a mean-field microkinetic model on r2SCAN+rVV10//rev-vdW-DF2 (worse than guessing on published processes) predicts that the CoCp(CO)2/SiHCl₃/H₂ thermal ALD process for CoSi₂ on Co/Si-terminated CoSi₂(110) (doses: 10 Pa for 2 s then 100 Pa for 10 s then 100 Pa for 10 s, with 5 s purges) (remark: this model missed its lab check; the precursor already loosens a ligand as it lands; the model has no sink for the precursor's carbon, so any that stays limits growth; no growth of CoSi2; that may be false, as this functional puts deposition too far uphill; not yet steady) has a net Co growth per cycle (200 °C) of 0.00 atoms/nm² and a net Si growth per cycle (200 °C) of 0.016 atoms/nm².